At the mBJ level, SnPbSi2O8 (space group No. 44) shows a harmonic mean of the directional hole effective masses of 1.815 mₑ.